Calculated properties

[one-shot HSE06 on r2SCAN+rVV10 orbitals and geometries] substrate-free ZrO₂ film 6 cation layers thick, cut parallel to the (1̄01) plane of the monoclinic P21/c crystal, without adsorbed species (remark: not checked against measurements; the k-mesh can miss a band edge): average bulk-based EA of the two surfaces = 2.19 eV
[one-shot HSE06 on r2SCAN+rVV10 orbitals and geometries] a free-standing (111) film of 5 cation layers cut from monoclinic (P21/c) HfO2, at -3% biaxial strain, bare (remark: not checked against measurements; the k-mesh can miss a band edge): average bulk-based EA of the two surfaces = 2.20 eV
[one-shot HSE06 on r2SCAN+rVV10 orbitals and geometries] substrate-free Hf₀.₅Zr₀.₅O₂ film 8 cation layers thick, cut parallel to the (1̄01) plane of the monoclinic P21/c crystal, Hf and Zr ordered on alternate planes, each surface having 1 × (2 N in place of 3 O) per 35 Å² (remark: not checked against measurements; the k-mesh can miss a band edge): average bulk-based EA of the two surfaces = 2.26 eV